Q: What does PBEsol on HSE06 geometries give for a Fe dopant on a Ga site adjacent to an O dopant on a N site in GaN (charge +1, spin 5/2, about Cs symmetry, nucleus: Ga with 4 N at 1.94 to 1.95 Å, 3.2 Å from the atom with the most spin) (remark: the isotropic part lacks core polarization)?
A: The A_iso(⁶⁹Ga) is 9.10 MHz and the b(⁶⁹Ga) (axial hf term, A∥ = a + 2b) is 1.70 MHz.

Task: estimate the PBEsol on HSE06 geometries result for Hf on Ga's site next to a vacancy of Ga in beta-Ga2O3 [C2/m] (charge 0, spin 1, on the Ga site with 4 O at a mean 1.84 Å and the Ga site with 4 O at a mean 1.84 Å, about C2h symmetry, nucleus: Ga with 4 O at 1.82 to 1.86 Å, 4.28 Å from the atom with the most spin, mean of 2 alike) (remark: the isotropic part lacks core polarization).
Answer: A_iso(⁶⁹Ga) -3.66 MHz and b(⁶⁹Ga) (axial hf term, A∥ = a + 2b) 0.14 MHz

Q: What does DD-PBE0 on HSE06 geometries give for a Zn dopant on a Ga site adjacent to a missing As atom in GaAs (charge +1, spin 1/2, about Cs symmetry, nucleus: Ga with 3 As at 2.45 to 2.46 Å, with the most spin) (remark: this charge is never the stable one; the isotropic part lacks core polarization)?
A: The A_iso(⁶⁹Ga) is 701 MHz and the b(⁶⁹Ga) (axial hf term, A∥ = a + 2b) is 64.7 MHz.

Q: What does DD-PBE0 on HSE06 geometries give for a Sn dopant on a P site in GaP (charge 0, spin 1/2, about C1 symmetry, nucleus: Ga with 3 P at 2.33 to 2.34 Å and 1 Sn at 2.66 Å, 2.66 Å from the atom with the most spin) (remark: the isotropic part lacks core polarization)?
A: The A_iso(⁶⁹Ga) is 94.8 MHz and the b(⁶⁹Ga) (axial hf term, A∥ = a + 2b) is 54.2 MHz.